With DFT-PBE, we obtain for Sc2MnO3S (P-6m2) a mean density of states in a window of roughly ±0.2 eV centred on EF of 0.225 states/eV per atom, a spin polarisation near the Fermi level of -56.91 % and a largest local magnetic moment (spin contribution) of 4.602 Bohr magnetons.